Relaxed structures from a DFT study of these cases:
- a 2-atom Fe cluster on bare ZrN(100)
- a single Fe adatom on bare ZrN(100)
- a 3-atom Fe cluster on bare ZrN(100)
- a 4-atom Fe cluster on bare ZrN(100)
- a 5-atom Fe cluster on bare ZrN(100)
- a 6-atom Fe cluster on bare ZrN(100)

They can include metastable forms and reference structures, such as a clean host or a free molecule. Learned potentials proposed many of the starting structures, and made any amorphous part.

A slab (FeN52Zr52, net moment 3.1 μB), relaxed in r2SCAN+rVV10 with the first 52 atoms held:
105
Lattice="11.6696 0 0 0 11.6696 0 0 0 25.4" pbc="T T F"
N 0 0 2
Zr 2.244 0.449 2
N 4.488 0.898 2
Zr 6.732 1.346 2
N 8.977 1.795 2
Zr 11.221 2.244 2
N 1.795 2.693 2
Zr 4.04 3.142 2
N 6.284 3.591 2
Zr 8.528 4.04 2
N 10.772 4.488 2
Zr 1.346 4.937 2
N 3.591 5.386 2
Zr 5.835 5.835 2
N 8.079 6.284 2
Zr 10.323 6.732 2
N 0.898 7.181 2
Zr 3.142 7.63 2
N 5.386 8.079 2
Zr 7.63 8.528 2
N 9.874 8.977 2
Zr 0.449 9.425 2
N 2.693 9.874 2
Zr 4.937 10.323 2
N 7.181 10.772 2
Zr 9.425 11.221 2
Zr 0 0 4.289
N 2.244 0.449 4.289
Zr 4.488 0.898 4.289
N 6.732 1.346 4.289
Zr 8.977 1.795 4.289
N 11.221 2.244 4.289
Zr 1.795 2.693 4.289
N 4.04 3.142 4.289
Zr 6.284 3.591 4.289
N 8.528 4.04 4.289
Zr 10.772 4.488 4.289
N 1.346 4.937 4.289
Zr 3.591 5.386 4.289
N 5.835 5.835 4.289
Zr 8.079 6.284 4.289
N 10.323 6.732 4.289
Zr 0.898 7.181 4.289
N 3.142 7.63 4.289
Zr 5.386 8.079 4.289
N 7.63 8.528 4.289
Zr 9.874 8.977 4.289
N 0.449 9.425 4.289
Zr 2.693 9.874 4.289
N 4.937 10.323 4.289
Zr 7.181 10.772 4.289
N 9.425 11.221 4.289
N 0.003 0.002 6.608
Zr 2.252 0.444 6.573
N 4.489 0.895 6.635
Zr 6.728 1.339 6.573
N 8.971 1.795 6.608
Zr 11.219 2.244 6.578
N 1.796 2.688 6.608
Zr 4.042 3.136 6.581
N 6.286 3.587 6.608
Zr 8.528 4.041 6.578
N 10.772 4.488 6.6
Zr 1.347 4.936 6.578
N 3.589 5.389 6.608
Zr 5.833 5.84 6.581
N 8.079 6.289 6.608
Zr 10.325 6.732 6.578
N 0.903 7.182 6.608
Zr 3.146 7.638 6.573
N 5.385 8.081 6.635
Zr 7.622 8.533 6.573
N 9.871 8.975 6.608
Zr 0.454 9.428 6.581
N 2.695 9.875 6.635
Zr 4.937 10.323 6.623
N 7.179 10.771 6.635
Zr 9.42 11.218 6.581
Zr 11.66 0.006 8.776
Zr 8.981 1.806 8.775
Zr 1.785 2.697 8.775
Zr 6.289 3.6 8.776
Zr 10.772 4.488 8.774
Zr 3.585 5.376 8.776
Zr 8.09 6.279 8.775
Zr 0.893 7.171 8.775
Zr 9.884 8.971 8.776
N 4.937 10.323 8.784
N 2.22 0.463 8.87
Zr 4.483 0.934 8.857
N 6.747 1.37 8.87
N 11.223 2.247 8.926
N 4.038 3.14 8.933
N 8.53 4.037 8.925
N 1.344 4.939 8.925
N 5.836 5.837 8.933
N 10.321 6.73 8.926
N 3.127 7.606 8.87
Zr 5.392 8.042 8.857
N 7.654 8.513 8.87
N 0.451 9.424 8.933
Zr 2.656 9.869 8.857
Zr 7.218 10.777 8.857
N 9.424 11.223 8.933
Fe 4.937 10.322 10.676

A slab (FeN52Zr52, net moment 3 μB), relaxed in RPBE with the first 52 atoms held:
105
Lattice="11.6696 0 0 0 11.6696 0 0 0 25.4" pbc="T T F"
N 0 0 2
Zr 2.244 0.449 2
N 4.488 0.898 2
Zr 6.732 1.346 2
N 8.977 1.795 2
Zr 11.221 2.244 2
N 1.795 2.693 2
Zr 4.04 3.142 2
N 6.284 3.591 2
Zr 8.528 4.04 2
N 10.772 4.488 2
Zr 1.346 4.937 2
N 3.591 5.386 2
Zr 5.835 5.835 2
N 8.079 6.284 2
Zr 10.323 6.732 2
N 0.898 7.181 2
Zr 3.142 7.63 2
N 5.386 8.079 2
Zr 7.63 8.528 2
N 9.874 8.977 2
Zr 0.449 9.425 2
N 2.693 9.874 2
Zr 4.937 10.323 2
N 7.181 10.772 2
Zr 9.425 11.221 2
Zr 0 0 4.289
N 2.244 0.449 4.289
Zr 4.488 0.898 4.289
N 6.732 1.346 4.289
Zr 8.977 1.795 4.289
N 11.221 2.244 4.289
Zr 1.795 2.693 4.289
N 4.04 3.142 4.289
Zr 6.284 3.591 4.289
N 8.528 4.04 4.289
Zr 10.772 4.488 4.289
N 1.346 4.937 4.289
Zr 3.591 5.386 4.289
N 5.835 5.835 4.289
Zr 8.079 6.284 4.289
N 10.323 6.732 4.289
Zr 0.898 7.181 4.289
N 3.142 7.63 4.289
Zr 5.386 8.079 4.289
N 7.63 8.528 4.289
Zr 9.874 8.977 4.289
N 0.449 9.425 4.289
Zr 2.693 9.874 4.289
N 4.937 10.323 4.289
Zr 7.181 10.772 4.289
N 9.425 11.221 4.289
N 0.002 0.002 6.638
Zr 2.251 0.444 6.615
Zr 6.728 1.339 6.615
N 8.972 1.795 6.638
Zr 11.22 2.244 6.618
N 1.796 2.688 6.638
Zr 4.042 3.137 6.62
N 6.285 3.588 6.638
Zr 8.528 4.041 6.618
N 10.772 4.488 6.631
Zr 1.347 4.936 6.618
N 3.589 5.388 6.638
Zr 5.833 5.84 6.62
N 8.079 6.288 6.638
Zr 10.324 6.732 6.618
N 0.902 7.182 6.638
Zr 3.146 7.637 6.615
Zr 7.623 8.533 6.615
N 9.872 8.975 6.638
Zr 0.454 9.428 6.62
Zr 9.42 11.218 6.62
N 4.488 0.896 6.666
N 5.386 8.08 6.666
N 2.694 9.874 6.666
Zr 4.937 10.323 6.66
N 7.18 10.772 6.666
Zr 11.661 0.006 8.833
Zr 8.981 1.806 8.832
Zr 1.785 2.697 8.832
Zr 6.29 3.599 8.833
Zr 10.772 4.488 8.832
Zr 3.585 5.377 8.833
Zr 8.09 6.28 8.832
Zr 0.893 7.171 8.832
Zr 9.883 8.971 8.833
N 4.937 10.323 8.844
Zr 4.483 0.932 8.915
Zr 5.391 8.045 8.915
Zr 2.659 9.869 8.915
Zr 7.215 10.777 8.915
N 2.221 0.463 8.953
N 6.747 1.37 8.953
N 11.222 2.247 9.002
N 4.038 3.142 9.011
N 8.53 4.038 9.002
N 1.344 4.939 9.002
N 5.836 5.835 9.011
N 10.322 6.73 9.002
N 3.128 7.607 8.953
N 7.653 8.514 8.953
N 0.449 9.424 9.011
N 9.425 11.222 9.011
Fe 4.937 10.323 10.747

A slab (Fe2N52Zr52, net moment 5.5 μB), relaxed in r2SCAN+rVV10 with the first 52 atoms held:
106
Lattice="11.6696 0 0 0 11.6696 0 0 0 25.4" pbc="T T F"
N 0 0 2
Zr 2.244 0.449 2
N 4.488 0.898 2
Zr 6.732 1.346 2
N 8.977 1.795 2
Zr 11.221 2.244 2
N 1.795 2.693 2
Zr 4.04 3.142 2
N 6.284 3.591 2
Zr 8.528 4.04 2
N 10.772 4.488 2
Zr 1.346 4.937 2
N 3.591 5.386 2
Zr 5.835 5.835 2
N 8.079 6.284 2
Zr 10.323 6.732 2
N 0.898 7.181 2
Zr 3.142 7.63 2
N 5.386 8.079 2
Zr 7.63 8.528 2
N 9.874 8.977 2
Zr 0.449 9.425 2
N 2.693 9.874 2
Zr 4.937 10.323 2
N 7.181 10.772 2
Zr 9.425 11.221 2
Zr 0 0 4.289
N 2.244 0.449 4.289
Zr 4.488 0.898 4.289
N 6.732 1.346 4.289
Zr 8.977 1.795 4.289
N 11.221 2.244 4.289
Zr 1.795 2.693 4.289
N 4.04 3.142 4.289
Zr 6.284 3.591 4.289
N 8.528 4.04 4.289
Zr 10.772 4.488 4.289
N 1.346 4.937 4.289
Zr 3.591 5.386 4.289
N 5.835 5.835 4.289
Zr 8.079 6.284 4.289
N 10.323 6.732 4.289
Zr 0.898 7.181 4.289
N 3.142 7.63 4.289
Zr 5.386 8.079 4.289
N 7.63 8.528 4.289
Zr 9.874 8.977 4.289
N 0.449 9.425 4.289
Zr 2.693 9.874 4.289
N 4.937 10.323 4.289
Zr 7.181 10.772 4.289
N 9.425 11.221 4.289
Zr 2.247 0.46 6.566
N 4.485 0.906 6.632
Zr 6.724 1.348 6.572
N 8.976 1.792 6.607
Zr 11.225 2.249 6.567
N 1.789 2.689 6.611
Zr 4.028 3.148 6.631
N 6.28 3.59 6.631
Zr 8.528 4.039 6.586
N 10.775 4.489 6.631
Zr 1.358 4.931 6.631
N 3.597 5.39 6.611
Zr 5.83 5.83 6.567
N 8.08 6.287 6.607
Zr 10.331 6.731 6.572
N 0.901 7.173 6.632
Zr 3.139 7.619 6.566
N 5.386 8.084 6.604
Zr 7.636 8.534 6.572
N 9.876 8.971 6.6
Zr 0.448 9.412 6.578
N 2.693 9.874 6.606
Zr 4.938 10.337 6.579
N 7.179 10.777 6.6
Zr 9.419 11.214 6.572
N 0 11.665 6.604
Zr 4.496 0.855 8.826
Zr 8.977 1.78 8.774
Zr 6.335 3.599 8.823
Zr 10.721 4.479 8.823
Zr 8.079 6.299 8.774
Zr 0.889 7.224 8.826
Zr 5.409 8.12 8.769
Zr 9.865 8.975 8.774
Zr 2.693 9.874 8.773
Zr 7.19 10.774 8.774
Zr 11.647 11.628 8.769
N 2.222 0.416 8.877
N 6.732 1.342 8.898
N 11.194 2.207 8.877
Zr 1.72 2.596 8.863
N 4.068 3.125 8.865
N 8.528 4.039 8.947
N 1.318 4.954 8.865
Zr 3.666 5.483 8.863
N 5.862 5.872 8.877
N 10.323 6.737 8.898
N 3.164 7.663 8.877
N 7.64 8.533 8.922
N 0.446 9.418 8.934
N 4.94 10.33 8.934
N 9.415 11.215 8.922
Fe 3.626 3.392 10.67
Fe 1.76 4.687 10.671

A slab (Fe2N52Zr52, net moment 5.1 μB), relaxed in RPBE with the first 52 atoms held:
106
Lattice="11.6696 0 0 0 11.6696 0 0 0 25.4" pbc="T T F"
N 0 0 2
Zr 2.244 0.449 2
N 4.488 0.898 2
Zr 6.732 1.346 2
N 8.977 1.795 2
Zr 11.221 2.244 2
N 1.795 2.693 2
Zr 4.04 3.142 2
N 6.284 3.591 2
Zr 8.528 4.04 2
N 10.772 4.488 2
Zr 1.346 4.937 2
N 3.591 5.386 2
Zr 5.835 5.835 2
N 8.079 6.284 2
Zr 10.323 6.732 2
N 0.898 7.181 2
Zr 3.142 7.63 2
N 5.386 8.079 2
Zr 7.63 8.528 2
N 9.874 8.977 2
Zr 0.449 9.425 2
N 2.693 9.874 2
Zr 4.937 10.323 2
N 7.181 10.772 2
Zr 9.425 11.221 2
Zr 0 0 4.289
N 2.244 0.449 4.289
Zr 4.488 0.898 4.289
N 6.732 1.346 4.289
Zr 8.977 1.795 4.289
N 11.221 2.244 4.289
Zr 1.795 2.693 4.289
N 4.04 3.142 4.289
Zr 6.284 3.591 4.289
N 8.528 4.04 4.289
Zr 10.772 4.488 4.289
N 1.346 4.937 4.289
Zr 3.591 5.386 4.289
N 5.835 5.835 4.289
Zr 8.079 6.284 4.289
N 10.323 6.732 4.289
Zr 0.898 7.181 4.289
N 3.142 7.63 4.289
Zr 5.386 8.079 4.289
N 7.63 8.528 4.289
Zr 9.874 8.977 4.289
N 0.449 9.425 4.289
Zr 2.693 9.874 4.289
N 4.937 10.323 4.289
Zr 7.181 10.772 4.289
N 9.425 11.221 4.289
Zr 2.246 0.458 6.605
Zr 6.725 1.349 6.613
N 8.976 1.793 6.636
Zr 11.224 2.248 6.607
N 1.789 2.687 6.645
Zr 8.528 4.04 6.625
N 3.597 5.392 6.645
Zr 5.832 5.831 6.607
N 8.08 6.286 6.636
Zr 10.33 6.731 6.613
Zr 3.14 7.621 6.605
N 5.386 8.083 6.633
Zr 7.636 8.533 6.611
N 9.876 8.972 6.63
Zr 0.447 9.413 6.617
N 2.693 9.874 6.635
Zr 4.939 10.335 6.617
N 7.179 10.777 6.63
Zr 9.419 11.215 6.611
N 0 11.665 6.633
N 4.484 0.906 6.662
Zr 4.028 3.149 6.676
N 6.28 3.591 6.662
N 10.775 4.488 6.662
Zr 1.358 4.93 6.676
N 0.902 7.173 6.662
Zr 8.977 1.78 8.829
Zr 8.078 6.299 8.829
Zr 5.409 8.119 8.824
Zr 9.865 8.975 8.83
Zr 2.693 9.874 8.826
Zr 7.19 10.774 8.83
Zr 11.647 11.63 8.824
Zr 4.497 0.858 8.878
Zr 1.725 2.597 8.924
N 4.064 3.127 8.934
Zr 6.332 3.598 8.878
Zr 10.723 4.481 8.878
N 1.321 4.952 8.934
Zr 3.662 5.482 8.925
Zr 0.889 7.221 8.878
N 2.223 0.417 8.957
N 6.732 1.342 8.984
N 11.195 2.209 8.959
N 8.528 4.04 9.025
N 5.861 5.87 8.959
N 10.323 6.737 8.984
N 3.163 7.662 8.957
N 7.639 8.534 9
N 0.446 9.419 9.012
N 4.94 10.33 9.012
N 9.416 11.214 9
Fe 3.626 3.409 10.758
Fe 1.76 4.67 10.758

A slab (Fe3N52Zr52, net moment 10 μB), relaxed in r2SCAN+rVV10 with the first 52 atoms held:
107
Lattice="11.6696 0 0 0 11.6696 0 0 0 25.4" pbc="T T F"
N 0 0 2
Zr 2.244 0.449 2
N 4.488 0.898 2
Zr 6.732 1.346 2
N 8.977 1.795 2
Zr 11.221 2.244 2
N 1.795 2.693 2
Zr 4.04 3.142 2
N 6.284 3.591 2
Zr 8.528 4.04 2
N 10.772 4.488 2
Zr 1.346 4.937 2
N 3.591 5.386 2
Zr 5.835 5.835 2
N 8.079 6.284 2
Zr 10.323 6.732 2
N 0.898 7.181 2
Zr 3.142 7.63 2
N 5.386 8.079 2
Zr 7.63 8.528 2
N 9.874 8.977 2
Zr 0.449 9.425 2
N 2.693 9.874 2
Zr 4.937 10.323 2
N 7.181 10.772 2
Zr 9.425 11.221 2
Zr 0 0 4.289
N 2.244 0.449 4.289
Zr 4.488 0.898 4.289
N 6.732 1.346 4.289
Zr 8.977 1.795 4.289
N 11.221 2.244 4.289
Zr 1.795 2.693 4.289
N 4.04 3.142 4.289
Zr 6.284 3.591 4.289
N 8.528 4.04 4.289
Zr 10.772 4.488 4.289
N 1.346 4.937 4.289
Zr 3.591 5.386 4.289
N 5.835 5.835 4.289
Zr 8.079 6.284 4.289
N 10.323 6.732 4.289
Zr 0.898 7.181 4.289
N 3.142 7.63 4.289
Zr 5.386 8.079 4.289
N 7.63 8.528 4.289
Zr 9.874 8.977 4.289
N 0.449 9.425 4.289
Zr 2.693 9.874 4.289
N 4.937 10.323 4.289
Zr 7.181 10.772 4.289
N 9.425 11.221 4.289
Zr 2.247 0.459 6.57
N 4.484 0.908 6.641
Zr 6.72 1.352 6.579
N 8.974 1.795 6.612
Zr 11.223 2.25 6.573
N 1.793 2.692 6.614
Zr 4.035 3.147 6.619
Zr 8.527 4.037 6.583
N 10.777 4.487 6.644
Zr 1.354 4.934 6.619
N 3.595 5.389 6.609
Zr 5.826 5.827 6.566
N 8.079 6.283 6.616
Zr 10.338 6.727 6.577
N 0.904 7.172 6.648
Zr 3.14 7.616 6.565
N 5.384 8.079 6.617
Zr 7.636 8.533 6.575
N 9.877 8.967 6.604
Zr 0.444 9.411 6.578
N 2.692 9.871 6.614
Zr 4.941 10.336 6.578
N 7.177 10.779 6.606
Zr 9.418 11.215 6.574
N 0.001 11.666 6.604
N 6.28 3.593 6.65
Zr 8.978 1.782 8.775
N 4.04 3.151 8.802
N 1.357 4.941 8.802
N 5.873 5.866 8.834
Zr 8.081 6.296 8.774
N 3.153 7.673 8.834
Zr 5.4 8.104 8.777
Zr 9.867 8.973 8.772
Zr 2.692 9.878 8.772
Zr 7.186 10.772 8.774
Zr 11.652 11.641 8.765
N 2.222 0.417 8.87
Zr 4.492 0.863 8.853
N 6.738 1.337 8.881
N 11.195 2.207 8.872
Zr 1.738 2.615 8.858
Zr 6.313 3.601 8.863
N 8.526 4.041 8.929
Zr 10.734 4.48 8.855
Zr 3.636 5.448 8.915
N 10.319 6.739 8.88
Zr 0.901 7.207 8.862
N 7.638 8.529 8.914
N 0.448 9.416 8.92
N 4.937 10.327 8.92
N 9.416 11.214 8.912
Fe 3.817 3.161 10.718
Fe 1.454 4.737 10.719
Fe 3.502 5.25 11.608

A slab (Fe3N52Zr52, net moment 8.5 μB), relaxed in r2SCAN+rVV10 with the first 52 atoms held:
107
Lattice="11.6696 0 0 0 11.6696 0 0 0 25.4" pbc="T T F"
N 0 0 2
Zr 2.244 0.449 2
N 4.488 0.898 2
Zr 6.732 1.346 2
N 8.977 1.795 2
Zr 11.221 2.244 2
N 1.795 2.693 2
Zr 4.04 3.142 2
N 6.284 3.591 2
Zr 8.528 4.04 2
N 10.772 4.488 2
Zr 1.346 4.937 2
N 3.591 5.386 2
Zr 5.835 5.835 2
N 8.079 6.284 2
Zr 10.323 6.732 2
N 0.898 7.181 2
Zr 3.142 7.63 2
N 5.386 8.079 2
Zr 7.63 8.528 2
N 9.874 8.977 2
Zr 0.449 9.425 2
N 2.693 9.874 2
Zr 4.937 10.323 2
N 7.181 10.772 2
Zr 9.425 11.221 2
Zr 0 0 4.289
N 2.244 0.449 4.289
Zr 4.488 0.898 4.289
N 6.732 1.346 4.289
Zr 8.977 1.795 4.289
N 11.221 2.244 4.289
Zr 1.795 2.693 4.289
N 4.04 3.142 4.289
Zr 6.284 3.591 4.289
N 8.528 4.04 4.289
Zr 10.772 4.488 4.289
N 1.346 4.937 4.289
Zr 3.591 5.386 4.289
N 5.835 5.835 4.289
Zr 8.079 6.284 4.289
N 10.323 6.732 4.289
Zr 0.898 7.181 4.289
N 3.142 7.63 4.289
Zr 5.386 8.079 4.289
N 7.63 8.528 4.289
Zr 9.874 8.977 4.289
N 0.449 9.425 4.289
Zr 2.693 9.874 4.289
N 4.937 10.323 4.289
Zr 7.181 10.772 4.289
N 9.425 11.221 4.289
Zr 0.45 9.424 6.55
Zr 2.237 0.459 6.615
N 4.489 0.9 6.642
Zr 6.741 1.346 6.575
N 8.975 1.8 6.623
Zr 11.222 2.236 6.622
N 1.792 2.695 6.622
Zr 4.024 3.135 6.569
N 6.28 3.594 6.614
Zr 8.539 4.033 6.567
N 10.774 4.483 6.649
Zr 1.343 4.923 6.567
N 3.588 5.385 6.605
Zr 5.836 5.844 6.571
N 8.077 6.282 6.604
Zr 10.319 6.729 6.576
N 0.9 7.176 6.61
Zr 3.148 7.637 6.576
N 5.391 8.086 6.6
Zr 7.629 8.535 6.574
N 9.874 8.979 6.628
N 2.695 9.882 6.625
Zr 4.939 10.327 6.58
N 7.183 10.777 6.641
Zr 9.424 11.232 6.618
N 0 11.659 6.6
N 2.256 0.432 8.838
Zr 4.513 0.914 8.832
N 11.212 2.284 8.809
Zr 6.262 3.619 8.772
Zr 3.605 5.418 8.772
Zr 8.063 6.287 8.775
Zr 0.909 7.177 8.774
Zr 5.395 8.076 8.776
Zr 9.866 8.912 8.816
N 0.462 9.368 8.84
Zr 2.728 9.822 8.815
Zr 7.151 10.761 8.836
N 9.417 11.203 8.839
N 6.7 1.371 8.888
Zr 8.921 1.85 8.884
Zr 1.826 2.76 8.884
N 4.055 3.178 8.876
N 8.508 4.061 8.888
Zr 10.758 4.545 8.85
N 1.358 4.954 8.887
N 5.836 5.845 8.923
N 10.322 6.731 8.945
N 3.146 7.627 8.936
N 7.623 8.528 8.908
N 4.946 10.325 8.916
Zr 0.024 11.541 8.872
Fe 11.317 1.766 10.622
Fe 1.877 0.733 10.727
Fe 9.659 11.623 10.728

A slab (Fe3N52Zr52, net moment 7.8 μB), relaxed in RPBE with the first 52 atoms held:
107
Lattice="11.6696 0 0 0 11.6696 0 0 0 25.4" pbc="T T F"
N 0 0 2
Zr 2.244 0.449 2
N 4.488 0.898 2
Zr 6.732 1.346 2
N 8.977 1.795 2
Zr 11.221 2.244 2
N 1.795 2.693 2
Zr 4.04 3.142 2
N 6.284 3.591 2
Zr 8.528 4.04 2
N 10.772 4.488 2
Zr 1.346 4.937 2
N 3.591 5.386 2
Zr 5.835 5.835 2
N 8.079 6.284 2
Zr 10.323 6.732 2
N 0.898 7.181 2
Zr 3.142 7.63 2
N 5.386 8.079 2
Zr 7.63 8.528 2
N 9.874 8.977 2
Zr 0.449 9.425 2
N 2.693 9.874 2
Zr 4.937 10.323 2
N 7.181 10.772 2
Zr 9.425 11.221 2
Zr 0 0 4.289
N 2.244 0.449 4.289
Zr 4.488 0.898 4.289
N 6.732 1.346 4.289
Zr 8.977 1.795 4.289
N 11.221 2.244 4.289
Zr 1.795 2.693 4.289
N 4.04 3.142 4.289
Zr 6.284 3.591 4.289
N 8.528 4.04 4.289
Zr 10.772 4.488 4.289
N 1.346 4.937 4.289
Zr 3.591 5.386 4.289
N 5.835 5.835 4.289
Zr 8.079 6.284 4.289
N 10.323 6.732 4.289
Zr 0.898 7.181 4.289
N 3.142 7.63 4.289
Zr 5.386 8.079 4.289
N 7.63 8.528 4.289
Zr 9.874 8.977 4.289
N 0.449 9.425 4.289
Zr 2.693 9.874 4.289
N 4.937 10.323 4.289
Zr 7.181 10.772 4.289
N 9.425 11.221 4.289
Zr 6.738 1.347 6.615
Zr 4.027 3.139 6.61
N 6.279 3.593 6.638
Zr 8.534 4.035 6.608
Zr 1.346 4.924 6.605
N 3.589 5.386 6.633
Zr 5.835 5.843 6.611
N 8.077 6.283 6.631
Zr 10.319 6.727 6.62
N 0.9 7.177 6.633
Zr 3.148 7.634 6.613
N 5.389 8.084 6.628
Zr 7.627 8.534 6.613
Zr 0.45 9.424 6.586
Zr 4.941 10.326 6.623
N 0 11.663 6.627
Zr 2.237 0.46 6.655
N 4.488 0.901 6.66
N 8.975 1.8 6.661
Zr 11.221 2.241 6.661
N 1.793 2.694 6.661
N 10.773 4.484 6.662
N 9.874 8.977 6.652
N 2.695 9.878 6.651
N 7.184 10.777 6.66
Zr 9.424 11.234 6.658
Zr 6.262 3.618 8.828
Zr 3.604 5.415 8.829
Zr 8.063 6.288 8.83
Zr 0.908 7.179 8.823
Zr 5.393 8.077 8.832
Zr 4.52 0.911 8.865
Zr 8.911 1.844 8.945
N 11.209 2.297 8.871
Zr 1.836 2.756 8.945
Zr 10.758 4.553 8.875
Zr 9.866 8.921 8.865
N 0.461 9.37 8.911
Zr 2.725 9.831 8.863
Zr 7.146 10.761 8.87
Zr 0.024 11.539 8.905
N 2.266 0.428 8.965
N 6.712 1.369 8.981
N 4.05 3.172 8.969
N 8.511 4.061 8.973
N 1.357 4.953 8.972
N 5.835 5.845 9.002
N 10.321 6.737 9.026
N 3.145 7.627 9.011
N 7.621 8.529 8.992
N 4.94 10.325 9.005
N 9.409 11.195 8.964
Fe 11.298 1.854 10.712
Fe 9.842 0.013 10.82
Fe 1.678 0.718 10.823

A slab (Fe4N52Zr52, net moment 13 μB), relaxed in r2SCAN+rVV10 with the first 52 atoms held:
108
Lattice="11.6696 0 0 0 11.6696 0 0 0 25.4" pbc="T T F"
N 0 0 2
Zr 2.244 0.449 2
N 4.488 0.898 2
Zr 6.732 1.346 2
N 8.977 1.795 2
Zr 11.221 2.244 2
N 1.795 2.693 2
Zr 4.04 3.142 2
N 6.284 3.591 2
Zr 8.528 4.04 2
N 10.772 4.488 2
Zr 1.346 4.937 2
N 3.591 5.386 2
Zr 5.835 5.835 2
N 8.079 6.284 2
Zr 10.323 6.732 2
N 0.898 7.181 2
Zr 3.142 7.63 2
N 5.386 8.079 2
Zr 7.63 8.528 2
N 9.874 8.977 2
Zr 0.449 9.425 2
N 2.693 9.874 2
Zr 4.937 10.323 2
N 7.181 10.772 2
Zr 9.425 11.221 2
Zr 0 0 4.289
N 2.244 0.449 4.289
Zr 4.488 0.898 4.289
N 6.732 1.346 4.289
Zr 8.977 1.795 4.289
N 11.221 2.244 4.289
Zr 1.795 2.693 4.289
N 4.04 3.142 4.289
Zr 6.284 3.591 4.289
N 8.528 4.04 4.289
Zr 10.772 4.488 4.289
N 1.346 4.937 4.289
Zr 3.591 5.386 4.289
N 5.835 5.835 4.289
Zr 8.079 6.284 4.289
N 10.323 6.732 4.289
Zr 0.898 7.181 4.289
N 3.142 7.63 4.289
Zr 5.386 8.079 4.289
N 7.63 8.528 4.289
Zr 9.874 8.977 4.289
N 0.449 9.425 4.289
Zr 2.693 9.874 4.289
N 4.937 10.323 4.289
Zr 7.181 10.772 4.289
N 9.425 11.221 4.289
N 5.386 8.079 6.536
Zr 2.244 0.443 6.576
N 4.488 0.899 6.638
Zr 6.735 1.343 6.576
N 8.975 1.797 6.61
Zr 11.221 2.244 6.581
N 1.797 2.692 6.61
Zr 4.037 3.146 6.576
N 6.284 3.589 6.638
Zr 8.527 4.045 6.576
N 10.773 4.49 6.61
Zr 1.353 4.938 6.576
N 3.59 5.384 6.64
Zr 5.837 5.828 6.594
N 8.081 6.283 6.64
Zr 10.319 6.73 6.576
N 0.896 7.181 6.638
Zr 3.135 7.628 6.594
Zr 7.637 8.53 6.594
N 9.876 8.977 6.638
Zr 0.453 9.427 6.576
N 2.691 9.875 6.64
Zr 4.935 10.33 6.594
N 7.182 10.774 6.64
Zr 9.419 11.22 6.576
N 11.668 11.668 6.61
Zr 11.657 0.017 8.783
Zr 4.473 0.935 8.816
Zr 8.994 1.808 8.783
Zr 1.778 2.681 8.783
Zr 6.299 3.553 8.816
Zr 10.784 4.471 8.783
N 5.841 5.811 8.815
Zr 0.86 7.166 8.816
N 3.118 7.624 8.815
Zr 5.386 8.079 8.754
N 7.654 8.534 8.815
Zr 9.912 8.992 8.816
N 4.931 10.347 8.815
N 2.236 0.453 8.908
N 6.739 1.352 8.916
N 11.221 2.244 8.936
N 4.034 3.137 8.916
N 8.536 4.035 8.908
N 1.342 4.929 8.908
Zr 3.566 5.345 8.902
Zr 8.12 6.259 8.902
N 10.328 6.726 8.916
N 0.444 9.431 8.916
Zr 2.652 9.899 8.902
Zr 7.206 10.813 8.902
N 9.43 11.229 8.908
Fe 5.729 6.374 10.749
Fe 3.682 7.736 10.749
Fe 7.09 8.422 10.749
Fe 5.043 9.784 10.749
